Computed values

Compound & Symmetry & Functional & Result \\
\hline
Y$_3$Ru$_3$Al & No. 63 & DFT (r2SCAN) & worst-axis resistivity scaling figure of merit ρ$_0$ × λ 25.7 ×10⁻¹⁶ Ω m² \\
HfZnGa$_6$ & No. 123 & DFT (r2SCAN) & Ga 4p electron count per atom (filled states) 2.1; gallium 4p band centre (filled states only, Fermi level at zero) -4.16 eV \\